First-principles data

van der Waals bilayer of WSSe in AbA BcB registry with the Se sides of its two Se-W-S layers facing each other, at 1 GPa vertical pressure, sites listed from the bottom up, capitals for anions / HSE06 on r²SCAN+rVV10 geometries (remark: not checked against measurements) / splitting of the top two valence bands at K 57 meV / mean electrostatic potential at the upper layer's atoms minus the lower's -43.4 mV